Computed values

compound	space group	case	theory	remark	result
Ti2N	P42/mnm	dissolved Al, rich limits set by the pure elements or spontaneous vacancies, ignoring other compounds	r²SCAN	not checked against measurements	equilibrium interstitial diffusion activation energy Q in the Ti-rich limit, measured from its lowest-energy site 2.91 eV; equilibrium interstitial diffusion activation energy Q in the N-rich limit, measured from its lowest-energy site 5.12 eV
RhH(CO) adsorbed on Rh(111)	-	-	optB88-vdW//rev-vdW-DF2	the same calculation in rev-vdW-DF2 missed its lab check	E_f (vs. Rh(s), CH4(g), H2O(g), H2(g)) 1.48 eV
amorphous InGaZnO4	-	O atom (bonded to 2 Ga and 1 Zn at 1.82 to 1.98 Å), defect-free quenched configuration #2	r²SCAN	such values missed their lab check; a learned potential made the glass	NQCC C_Q for ¹⁷O 4.69 MHz; quadrupole asymmetry parameter η 0.86
W(110) (clean surface)	-	MoCl5 adsorbed on a full inhibitor layer of diethyl disulfide (bound by Et2S2 → 2 C2H5S*; 2.7 per nm²), less one molecule per cell,, 1.48 nm² supercell	transition-state theory on optB88-vdW//r2SCAN+rVV10	not checked against measurements; the inhibitors move aside, over an unknown barrier; with estimated vibrations	Arrhenius desorption activation energy of the intact molecule at 400 °C 6.07 eV; base-10 logarithm of the rate constant for desorption of the intact molecule in s⁻¹ at 250 °C -39.9; base-10 logarithm of the rate constant for desorption of the intact molecule in s⁻¹ at 400 °C -26.8; base-10 logarithm of the rate constant for desorption of the intact molecule in s⁻¹ at 550 °C -18.5
a-InGaZnO (In:Ga:Zn = 5:1:3)	-	O atom (bonded to 3 In and 1 Zn; 3.58 Å from the defect) at interstitial H (charge +1; as a hydroxyl; nearest metals Zn at 2.2 Å, Ga at 2.5 Å, In at 2.7 Å, In at 2.7 Å and In at 2.7 Å)	r²SCAN	not checked against measurements; a learned potential made the glass; the structure isn't a minimum in HSE06; without the cell's charged background, about 0.2 eV higher per unit of positive charge; with the core hole its sign may differ	ΔE_B(O 1s, initial state) with respect to the pristine-film O average 0.46 eV; initial-state oxygen 1s core-electron binding energy minus that of the same atom without the defect 0.34 eV
a-InGaZnO (In:Ga:Zn = 10:1:1)	-	In atom (bonded to 5 O and 1 H; to 6 O without the defect; 1.93 Å from the defect) at an O vacancy holding two H (charge 0; as two H on metals; the missing O was bonded to 2 In, 1 Ga and 1 Zn; nearest metals Ga at 2.2 Å, Zn at 2.2 Å, In at 2.2 Å, In at 2.3 Å and In at 3.6 Å)	r²SCAN	not checked against measurements; a learned potential made the glass; with the core hole its sign may differ	ΔE_B(In 1s, initial state) with respect to the pristine-film In average 0.47 eV; initial-state indium 1s core-electron binding energy minus that of the same atom without the defect 0.30 eV
YAl3N4	Cm, no. 8	interstitial Ru (Ru_i), atomically ordered alloy	r2SCAN with HSE06 band edges	a lower state may be missing; such peaks were too low in GaN	emission maximum assuming radiative hole capture by a center of charge 0 1.26 eV
the gas-phase reaction SiMe3I → SiMe3 + I	-	-	ωB97M-V//PBE0-D3(BJ)	-	BDE_298 338.3 kJ mol⁻¹; Gibbs energy change on reaction at 298 K and 1 bar 298 kJ mol⁻¹; Gibbs energy change on reaction at 500 K and 1 bar 270 kJ mol⁻¹; Gibbs energy change on reaction at 700 K and 1 bar 243 kJ mol⁻¹
RhSi	Pnma	Rh-Si divacancy	RPBE	the same calculation in r2SCAN missed its lab check on diffusion in compounds	effective E_f of the defect in stoichiometric material at 300 °C 3.09 eV
monoclinic Ga2O3	-	N substituting for O complexed with an O vacancy (N_O–V_O), charge 0, spin 1/2, on the O site with 3 Ga at a mean 1.91 Å and the O site with 4 Ga at a mean 2.01 Å, about Cs symmetry, nucleus: O with 3 Ga at 1.84 to 1.95 Å, 1.85 Å from the atom with the most spin, mean of 2 alike	r2SCAN on HSE06 geometries	this charge is never the stable one	¹⁷O C_Q 6.55 MHz; ∫(ρ↑ − ρ↓) dV over the atom's Voronoi cell 0.063 electrons
interstitial C at the coincidence interface of tetragonal MoSi2(110) with β-Si3N4(0001)	-	one solute atom per 0.53 nm², matched at 3:1 surface cells, rotated by 29.9°, Si3N4 strained by 3.1% and 2.8%	PBEsol	not checked against measurements; an idealized interface, with no sites tried inside the Si3N4	lowest segregation energy relative to an interstitial site in bulk MoSi2 (negative = favored) -4.39 eV
gaseous WFCl	-	name: chlorofluorotungsten	ωB97M-V//ωB97X-D3(BJ)	a ground state's spin is unsure	ΔE_relax (cation, neutral geometry → cation geometry) -0.12 eV; ΔE for anion relaxation from the neutral equilibrium structure -0.24 eV
non-crystalline Si3N4 with 4.3 surface NH2 and 4.3 surface NH per square nanometer	-	tris(tert-butoxy)(hydroxy)silane adsorbed, 1.16 nm² supercell	ωB97M-V//r2SCAN+rVV10	not checked against measurements; crowded by its periodic images; one patch of a glass that a learned potential made; the slab has a lower form	adsorption energy for molecular (undissociated) adsorption, negative if favorable -1.52 eV
MgO	Fm-3m	Fe on Mg's site, in its lowest form at each charge	r²SCAN	not checked against measurements	(0/-) thermodynamic transition level above the valence band edge 5.06 eV; pressure derivative of the (0/-1) level position above the valence-band maximum 18 meV/GPa; d(E_C − E_T)/dp, 0/-1 level 43 meV/GPa
0.25 ML O(hcp)/Ru(0001)-(2×2)	-	intact adsorbed SiMe3(NEt2), coverage = 0.99/nm2	r2SCAN on r2SCAN+rVV10 geometries	-	adsorbate-modified work function 4.12 eV
oxygen vacancy (V_O) in amorphous indium gallium zinc oxide with In:Ga:Zn = 4:2:3	-	mean across samples, E_F at CBM, reservoir ½O2	DD-PBE0	a learned potential made the glass; not checked against measurements	E_f + E_m (lowest formation energy, long-range migration barrier), q = +2 4.08 eV